## MgV2O6 (magnesium vanadium oxide) (C2/m)
PBE results
calculated smallest direct gap: 2.624 eV

## CsICl2 (R-3m), neutral missing Cl atom, simulation box of 32 atoms
HSE06@PBE results
calculated gap between filled and empty levels: 1.895 eV
net spin moment of the cell: 1 μB
largest spin moment on one atom: 0.301 μB

## Cd3ZnS2Se2 (Cm)
HSE06@PBE results
calculated smallest direct gap: 1.578 eV

## rock-salt NbC (Fm-3m)
PBE results
lattice constant a: 4.483 Å
density: 7.733 g/cm³
mean distance to the nearest neighbour: 2.242 Å
mean distance from C to its 6 nearest neighbours: 2.242 Å
experiment: a = 4.47 Å (fcc, 298 K), density = 7.788 g/cm³